{"formula": "substitutional lithium on an molybdenum site in a-MoN", "case": "mean over sites", "xc": "DFT-r2SCAN", "remark": "not checked against measurements; a learned potential made the glass; only 1 site gave a value; sites were chosen for an easy hop of the host's atom", "binding energy of the solute–V_Mo pair at neighbouring sites (positive = bound) [eV]": 0.04}
{"formula": "Re on Mo's site in amorphous MoN", "case": "mean over sites", "xc": "DFT-r2SCAN", "remark": "not checked against measurements; a learned potential made the glass; only 1 site gave a value; sites were chosen for an easy hop of the host's atom", "binding energy of the solute–V_Mo pair at neighbouring sites (positive = bound) [eV]": 0.28, "vacancy-assisted diffusion activation energy measured from the Mo self-diffusion value (difference of migration barriers, less the binding to the vacancy) [eV]": -0.09}